crystal  space group  theory  result
AlWSi  P3₂12  r²SCAN  elastic constant (C11) 404 GPa; elastic constant (C12) 89.3 GPa; elastic constant (C13) 98.7 GPa; elastic constant (C33) 481 GPa; elastic constant (C44) 110 GPa; elastic constant (C15) -4.8 GPa
In₄GeS₃  I4/mmm  r²SCAN  elastic constant (C11) 117 GPa; elastic constant (C12) 42.1 GPa; elastic constant (C13) 41.8 GPa; elastic constant (C33) 120 GPa; elastic constant (C44) 31.5 GPa; elastic constant (C66) 32.2 GPa
IrAsP  P2₁/c  r²SCAN  elastic constant (C44) 114 GPa; elastic constant (C55) 109 GPa; elastic constant (C66) 132 GPa; elastic constant (C15) 18.1 GPa; elastic constant (C25) -22.0 GPa; elastic constant (C35) -29.0 GPa
CaP3  P-1  r²SCAN  elastic constant (C45) -8.6 GPa; elastic constant (C46) 10.2 GPa; elastic constant (C56) 6.2 GPa
MoScO₄  Pbcn  r2SCAN+U  elastic constant (C11) 242 GPa; elastic constant (C12) 151 GPa; elastic constant (C13) 144 GPa; elastic constant (C22) 255 GPa; elastic constant (C23) 126 GPa; elastic constant (C33) 328 GPa
Al₅Ag₂  C2/m  r²SCAN  elastic constant (C44) 53.7 GPa; elastic constant (C55) 37.7 GPa; elastic constant (C66) 39.7 GPa; elastic constant (C15) 15.6 GPa; elastic constant (C25) 7.8 GPa; elastic constant (C35) -19.2 GPa
Ba3SrGe2  Ibam  r²SCAN  elastic constant (C44) 6.2 GPa; elastic constant (C55) 19.4 GPa; elastic constant (C66) 10.1 GPa
Al₂Ga₂ScLa  P3̄m1  r²SCAN  elastic constant (C11) 158 GPa; elastic constant (C12) 38.5 GPa; elastic constant (C13) 53.6 GPa; elastic constant (C33) 102 GPa; elastic constant (C44) 72.4 GPa; elastic constant (C14) -3.4 GPa